Q: What does PBEsol give for a (001)-oriented surface of RbBeF$_{3}$ (P2$_{1}$2$_{1}$2$_{1}$, No. 19) (18.8-Å-thick slab)?
A: The CBM depth below vacuum is 0.76 eV.

Task: estimate the HLE16 result for the (010) surface of KZrSe2F (P21/m) (5.7 Å film).
Answer: CBM depth below vacuum 5.08 eV

Task: estimate the r2SCAN result for a (11-20)-oriented surface of CdHgTe$_{2}$ (P3m1, No. 156) (4.6-Å-thick slab).
Answer: CBM depth below vacuum 3.36 eV

Task: estimate the HSE12s result for a (100)-oriented surface of Cd$_{5}$STe$_{4}$ (I-4m2, No. 119) (4.5-Å-thick slab).
Answer: CBM depth below vacuum 3.44 eV

Q: What does HSE06 give for the (100) surface of Cs3AuGe4 (Pmmn) (10.7 Å film)?
A: The CBM depth below vacuum is 2.10 eV.

Task: estimate the rVV10 result for a freestanding sheet of ReSTe (P-1, No. 2) (3L).
Answer: CBM depth below vacuum 4.28 eV

Q: What does r2SCAN give for the (11-20) surface of AcCuF6 (R-3m) (3.6 Å film)?
A: The CBM depth below vacuum is 7.28 eV.

Task: estimate the HSE06 result for a (010)-oriented surface of Si$_{2}$GeSn (Fmm2, No. 42) (19.4-Å-thick slab passivated with hydrogen).
Answer: CBM depth below vacuum 3.71 eV

Q: What does HLE17 give for a (110)-oriented surface of NaRaIrH$_{6}$ (F-43m, No. 216) (8.4-Å-thick slab) (remark: doubtful: the cells may differ in a second way, such as a distortion that only some of them made, so their differences needn't come from the stated change)?
A: The CBM depth below vacuum is 1.93 eV.

Q: What does HISS give for a freestanding sheet of In$_{3}$GaSe$_{3}$S (Pmc2$_{1}$, No. 26) (layer count 1) (remark: doubtful)?
A: The CBM depth below vacuum is 4.06 eV.

Task: estimate the TASK result for a (11-20)-oriented surface of Ga$_{5}$P$_{2}$Sb$_{3}$ (R3m, No. 160) (4.1-Å-thick slab).
Answer: CBM depth below vacuum 3.26 eV

Task: estimate the HISS result for a (001) film of CsHg2GaSe4 (about 9 Å thick (on the ordered crystal's own axes), with Zn for the outermost Hg).
Answer: CBM depth below vacuum 3.57 eV

Q: What does MVS give for a (110)-oriented surface of Ba$_{2}$CaSeO$_{6}$ (Fm-3m, No. 225) (11.5-Å-thick slab)?
A: The CBM depth below vacuum is 2.27 eV.

Q: What does PBEsol give for a (010)-oriented surface of CuSnSbSe$_{3}$ (P2$_{1}$/m, No. 11) (4.0-Å-thick slab)?
A: The CBM depth below vacuum is 4.25 eV.

Task: estimate the r2SCAN result for the (001) surface of Lu2ZrO5 (Cmcm) (10.7 Å film).
Answer: CBM depth below vacuum 1.11 eV

Q: What does SG4 give for a (100)-oriented surface of YAuO (P4/nmm, No. 129) (7.6-Å-thick slab)?
A: The CBM depth below vacuum is 3.16 eV.

Task: estimate the MS-B86bl result for a (100)-oriented surface of InGa$_{2}$P$_{3}$ (C2/m, No. 12) (17.9-Å-thick slab).
Answer: CBM depth below vacuum 3.86 eV

Task: estimate the LDA result for a (100)-oriented surface of CdHgZnS$_{3}$ (P2$_{1}$, No. 4) (6.0-Å-thick slab).
Answer: CBM depth below vacuum 4.26 eV

Q: What does HSE12 give for a (100)-oriented surface of SnTaO$_{3}$ (C2, No. 5) (10.3-Å-thick slab)?
A: The CBM depth below vacuum is 4.58 eV.

Q: What does vdW-DF-C09 give for a (010)-oriented surface of Li$_{2}$TlCl$_{3}$ (Immm, No. 71) (10.2-Å-thick slab)?
A: The CBM depth below vacuum is 2.53 eV.

Task: estimate the PBEsol result for a (110)-oriented surface of Mg$_{2}$Cr$_{2}$O$_{7}$ (C2/m, No. 12) (9.9-Å-thick slab).
Answer: CBM depth below vacuum 4.42 eV

Task: estimate the HISS+SOC result for a sheet of TiMo4S8Se2 (remark: doubtful).
Answer: CBM depth below vacuum 5.99 eV

Q: What does r2SCAN give for a (111)-oriented surface of Cs$_{2}$PoI$_{6}$ (Fm-3m, No. 225) (6.8-Å-thick slab)?
A: The CBM depth below vacuum is 3.92 eV.

Q: What does PBEsol give for a (100)-oriented surface of Ca$_{2}$ZnNAs (P2$_{1}$/m, No. 11) (12.7-Å-thick slab)?
A: The CBM depth below vacuum is 1.85 eV.

Q: What does HSE06+D3(BJ) give for a freestanding sheet of sodium hexachlorozirconate (R-3, No. 148) (2L)?
A: The CBM depth below vacuum is 3.94 eV.

Task: estimate the r2SCAN result for a (100)-oriented surface of InGa$_{4}$Sb$_{5}$ (Imm2, No. 44) (4.4-Å-thick slab).
Answer: CBM depth below vacuum 3.83 eV

Q: What does r2SCAN+rVV10 give for a sheet of Sn2SSe3 (Cm) (2 layers) (remark: doubtful)?
A: The CBM depth below vacuum is 5.21 eV.

Q: What does HSE06 give for a (001) film of RbAgS3 (about 10 Å thick (on the ordered crystal's own axes), with Te for the outermost S)?
A: The CBM depth below vacuum is 3.07 eV.

Q: What does r2SCAN give for a (110)-oriented surface of calcium silicon nitride (I-42d, No. 122) (5.5-Å-thick slab)?
A: The CBM depth below vacuum is 1.59 eV.

Q: What does HSE06 give for a (001)-oriented surface of NaRuPb$_{2}$O$_{6}$ (P2$_{1}$/c, No. 14) (4.0-Å-thick slab)?
A: The CBM depth below vacuum is 4.51 eV.

Task: estimate the r2SCAN+D3(BJ) result for a (100)-oriented surface of ScSbTe (I4/mmm, No. 139) (4.1-Å-thick slab).
Answer: CBM depth below vacuum 4.15 eV

Q: What does HSE06 give for a (11-20)-oriented surface of YAlCO (P6$_{3}$mc, No. 186) (6.9-Å-thick slab)?
A: The CBM depth below vacuum is 1.59 eV.